Calculated properties

1. Au₄CuMg₂ (I4/mmm): r2SCAN+rVV10 (remark: doubtful) electronic density of states near the Fermi level (within about 0.2 eV) 0.324 states/eV per atom
2. BaMg2S3 (P-3m1): GGA-PBEsol formation energy from the elements -1.6 eV/atom
3. Zr₄STe₇ (P3m1): HSE06 hybrid DFT (remark: doubtful: it includes the strain energy of another functional's geometry) formation energy from the elements -1.0 eV/atom
4. Ta2WRh (Fm-3m): HSE06 hybrid DFT formation energy from the elements -0.3 eV/atom